## amorphous multicomponent oxide with In, Ga and Zn cations in a mole ratio of 10:1:1, In atom (with a share of the trapped electrons; neighbours O at 2.06, 2.21, 2.22, 2.24 and 2.29 Å; nearest metal In at 3.03 Å; 2.75 Å from the defect) at interstitial H (charge -1; as a hydroxyl; nearest metals Zn at 2.5 Å, In at 2.6 Å, In at 2.8 Å, In at 2.9 Å and In at 3.3 Å)
r²SCAN results
remark: not checked against measurements; a learned potential made the glass; it may ionize in a larger cell; metals trap two of the electrons, and in HSE06 such forms are almost never as stable as charge +1; without the cell's charged background, about 0.2 eV higher per unit of positive charge; with the core hole its sign may differ
initial-state In 1s core-level shift (CLS) from the mean In binding energy in the defect-free film: 0.04 eV
In 1s BE shift (initial state only, same atom, defective minus pristine): 0.91 eV

## the reaction CCO* → C2* + O* on Rh(211) precovered with 3.7 CHC per nm², 1.07 nm² cell
RPBE//rev-vdW-DF2 results
remark: the barrier may be too high, as the path starts above the reactants' lowest state; the layer rearranges into a higher form than its reference, and a lower one may exist
Ea from the adsorbed reactant: 2.91 eV
reverse barrier referenced to the products adsorbed separately: 1.43 eV
ΔΔE_TS (covered − clean, each vs. gas phase): 1.12 eV

## Mg incorporated in place of Hf in a stack of (010)-oriented monoclinic HfO2 between (110)-oriented molybdenum electrodes with 5.6 additional O per nm², 10.6 Å from the electrode's outer plane at interface 2, in the monoclinic HfO2, at a site bonded to 7 O, 9.4×10¹³ per cm²
LAK results
remark: one site in one model
defect charge q for the Fermi level at that of the electrode: -2 e
Bader electron transfer from the defect to the electrode: -0.79
QTAIM atomic charge of Mg: 1.78 e

## the reaction Si(CH3)2(OC(CF3)(CHC(CF3)(O)))* → hfac* + Si(CH3)2* on Cu(111), hfac: hexafluoroacetylacetonate
rev-vdW-DF2 results
remark: this method missed its lab check; the top lies below the separated reactants or products
Ea from the adsorbed reactant: 0.54 eV

## Al0.25Ga0.75N with Si3N4 films on its polar faces, N atom (bonded to 3 Si at 1.70 to 1.78 Å; 1.8 Å from the defect's centre; 3.7 Å into the amorphous Si3N4 from the interface at the N face (000-1) of Al0.25Ga0.75N) at a Si dangling bond (backed by three N) (charge 0; spin moment 1 μB; 5.1 Å into the amorphous Si3N4 from the interface at the N face (000-1) of Al0.25Ga0.75N) in a stack
r2SCAN ΔSCF on HSE06 geometries results
remark: atoms' shifts narrowly missed their lab check; one small model of the interface; the mean of any spin-split line
N 1s core-level shift relative to the same atom in the defect-free structure: -0.07 eV

## a free-standing (100) film of 6 cation layers cut from antipolar orthorhombic (Pbca) ZrO2, indexed on a 10.1 × 5.3 × 5.1 Å cell, with 1 × (3 O replaced by 2 N) on each face per 27 Å² cell
one-shot HSE06 on r2SCAN+rVV10 orbitals and geometries results
remark: not checked against measurements; the bare film is only metastable
energy of the substituted film plus released H2O minus that of the bare film plus consumed NH3, per 3 O replaced by 2 N: 4.492 eV
ionisation potential shift relative to the clean slab (measured from the bulk valence band maximum, averaged over the two faces): -1.64 eV

## chlorinated α-Al2O3(0001), with 5.1 terminal Cl and 5.1 bridging OH per nm², reaction O-H* + ZrCl4 → O-ZrCl3* + HCl (first ligand exchange), 1.37 nm² cell
RPBE//r2SCAN+rVV10 results
remark: not checked against measurements; includes a rearrangement after desorption
gaseous product desorption energy: -1.08 eV

## non-crystalline In-Ga oxide of metal composition In:Ga = 1:5, Ga atom (bonded to 4 O at 1.85 to 1.88 Å) (the lower in coupling of 2 such), defect-free, quenched sample 5
LAK on r2SCAN geometries results
remark: such values missed their lab check; a learned potential made the glass
quadrupole interaction constant C_Q of the ⁷¹Ga nucleus: 6.6 MHz

## Si2N2O [Cmc21], Mn on Si's site, charge -2, spin 5/2, about C1 symmetry, nucleus: Si with 1 O at 1.64 Å and 3 N at 1.64 to 1.75 Å, 3.21 Å from the atom with the most spin
HSE06 results
N↑ − N↓ in the atom's Voronoi cell: 0.012 electrons
s-projected spin magnetization within the atom's PAW sphere: 0.002 electrons
integrated p spin density inside the atomic PAW sphere: 0.004 electrons
Nd↑ − Nd↓ in the atom's PAW sphere: 0.004 electrons

## RuO2/o-Hf0.5Zr0.5O2/RuO2 stack in short circuit ((001)-oriented Pca2_1 film, O-terminated (100) electrodes), 8 cation planes thick, ordered alloy, rutile RuO2 strained to fit the film, abrupt single-domain model, polarization counted from cubic fluorite, with 1/2 H added for each outermost cation at its top interface, polarized away from the top interface
spin-polarized r2SCAN+rVV10 on geometries relaxed without spin results
remark: the same calculation in HSE06 missed its lab check; sensitive to spin
n-type SBH (polarization away from the interface): 3.07 eV
electron barrier Φe at the interface with positive bound polarization charge: 1.89 eV
depth of the valence-band maximum below the electrode Fermi level (P away from the interface): 1.52 eV
φBp at the interface where P points from the film into the electrode: 2.70 eV

## low-cristobalite SiO2(101) (single-silanol coverage: 4.9 nm⁻²), band of the bend of CH bonded to two C and Hf (mixed with the C-C stretch of CH bonded to two C and Hf; the 3rd highest in wavenumber of 6 such; 4 modes per cell) at the reacting site before the step O-Hf(C5H5)2Cl* + H2O → O-Hf(C5H5)2(OH)* + HCl (earlier: HfCp2Cl2 binds at O-H and loses Cl as HCl), 1.6 nm² cell
rev-vdW-DF2 results
remark: not checked against measurements
IR intensity per cell from the dynamic dipole normal to the surface: 2.1 km/mol

## monolayer 1T-ZrSe2 (free-standing) containing CH_Se
rev-vdW-DF2 results
most stable charge state for EF at midgap: -1 e